First-principles data

Compound	Space group	Case	Method	Remark	Result	measured
Fe2AlB2	Cmmm, no. 65	++− spin pattern	PBEsol	-	mean NN distance 1.996 angstrom	-
CdSiP2	I-42d, no. 122	-	mTASK	-	hole effective mass (harmonic mean over directions) 0.351 m_e	hole mass = 0.7 m_e (chalcopyrite)
BaSr2Hg4	Immm, no. 71	-	PET-OMat-S (machine-learned potential)	-	lowest zone-center optical phonon frequency (negative if imaginary) 27.15 1/cm	-
HfTi2Cr2N5	R3m, no. 160	-1.2% biaxial strain parallel to (10-10)	SevenNet-0 (machine-learned potential)	-	E_strained − E_unstrained 2.182 meV per atom; half-trace of the in-plane stress tensor (compression negative) -2.925 GPa	-
Sc2MnGa	P4/mmm, no. 123	-	PBEsol	-	longitudinal acoustic velocity (polycrystalline average) 5.272 km/s; speed of sound (shear waves, polycrystal) 2.883 km/s; Debye temperature Θ_D from the average sound velocity 372.7 K	-
SrNiIn	Pnma, no. 62	-	r2SCAN+rVV10	-	electronic density of states near the Fermi level (within about 0.4 eV) 0.632 states/eV per atom	-
Ru3PtAl4	Pmmm	-	HSE06	-	Debye temperature Θ_D from the average sound velocity 514.4 K	-
C14H12Cl6Si2	P-1, no. 2	at a pressure of 0.5 GPa	HSE06+D3	-	calculated E_g 5.17 eV	-
HfNi7	P-6m2, no. 187	-	PBEsol	without LO-TO splitting	highest optical phonon frequency at Γ 280 1/cm	-
Li2HfF6	P-31m, no. 162	-	QSGW	doubtful: the step to a band edge, which was taken from another method's bands, may not hold here	calculated E_g 13.73 eV	-
Mg6O5Se	C2/m, no. 12	-	HSE06	-	E_f -2.36 eV/atom	-
LiCuAlGaSe4	Ama2, no. 40	-	PBEsol+D3(BJ)	doubtful: it includes the strain energy of another functional's geometry	total energy with respect to the I-4-ordered phase 0.465 meV per atom	-
BaZnPb2	I4/mmm, no. 139	uniaxial [110] strain of +1.5%	HSE06	-	calculated E_g 0.00 eV	-
NiAl2	Fm-3m	on the lattice of PdAl2	PBEsol	-	net spin moment 0.00 Bohr magnetons per atom	-
TiPd2O6	P-31m, no. 162	-	MS2	-	E_f -1.44 eV/atom	-
NaCuCdS2	P3m1, no. 156	-	HSE06	doubtful	hole effective mass (harmonic mean over directions) 0.416 m_e	-